First-principles data

monoclinic ordered Mg0.5Cd0.5Te0.75Se0.25 (#5)
functional: hybrid DFT (HSE06)
mean distance from Se to its 4 nearest neighbours: 2.644 Å
mean distance from Te to its 4 nearest neighbours: 2.813 Å

Y2FeGa6 (Fm-3m)
functional: MACE-MPA-0 (machine-learned potential)
shear modulus (Hill average): 40.05 GPa
Young's modulus (Hill average): 102.5 GPa
elastic constant C11: 166.1 GPa
elastic constant C12: 33.54 GPa
elastic constant C44: 28.23 GPa
Poisson's ratio (Hill average): 0.280

hexagonal Ta4ZnGaC2 (#187)
functional: r2SCAN+rVV10
density of states within about 0.4 eV of the Fermi level: 0.348 states/eV per atom

CrRh6Ga (P4/mmm), neutral Cr-on-Ga antisite, 32-atom cell, from the pure elements
functional: DFT-PBEsol
defect formation energy: 0.8 eV